compound & system & functional & remark & result \\
\hline
vacancy-compensated Sr-doped Pca2₁ HfO2, Sr on 3.12% of cation sites and vacancies on 1.56% of O sites & Hf31SrO63 SQS (one configuration), (111) film, in-plane strain +3% biaxial, single domain, long axis labelled 1, polarization axis labelled 3 with its sense taken from the fluorite parent & DFT (LDA) & not checked against measurements & C44 71 GPa; C55 53 GPa; C66 89 GPa \\
the aqueous cleavage of the Si-N bond of Si(NHSiH3)2(OH)-NHSiH3 (a cluster model of silicon nitride) by HF with H3PO4 & 3 further explicit waters, etchant at 1 mol/L, its parts already together, associative path & ωB97M-V/C-PCM//B3LYP-D4 & this method missed its lab check & ΔG of the reactant complex vs. separated reactants (25 °C) 41.1 kJ mol⁻¹; Gibbs free energy change at 25 °C from the separated reactants to transition state 1 (Si-O bond-forming step) 52.8 kJ mol⁻¹; ΔG for forming the first intermediate, an adduct, from the separate reactants at 25 °C 21.8 kJ mol⁻¹; TS2 free energy referenced to the free reactants (H-transfer step, T = 25 °C) 42.2 kJ mol⁻¹; free energy of intermediate 2 (an adduct) with respect to the isolated reactants at 25 °C 43.4 kJ mol⁻¹; G(TS3) − G(separated reactants) at 25 °C for forming the Si–F bond with 2 H transfers 52.3 kJ mol⁻¹ \\
reaction SnCl(OH)(g) + e⁻ → Sn(OH)⁻(g) + Cl(g) & - & ωB97M-V//ωB97X-D3(BJ) & not checked against measurements & thermochemical reaction threshold ΔE(0 K) 3.36 eV \\
wz-GaN with Hf and compensating vacancies on 6.25% and 2.08% of the cation lattice sites, respectively & fully relaxed Ga44Hf3N48 supercell, one special quasi-random structure & r2SCAN+rVV10 & - & average Z*_Born(Ga) for directions perpendicular to c 2.66 e; mean BEC of Ga along c 2.78 e; average Z*_Born(Hf) for directions perpendicular to c 3.50 e; mean BEC of Hf along c 4.09 e; average Z*_Born(N) for directions perpendicular to c -2.66 e; mean BEC of N along c -2.81 e \\